1. Ca7Cu17O24 (Pmm2, No. 25): a test of r2SCAN+U's magnetic order (no splitting calculated) (remark: not an altermagnet) mean altermagnetic splitting in HSE06 0.000 eV
2. germanium carbide (R-3m, No. 166): r2SCAN+rVV10 volume 12.2 Å³ per atom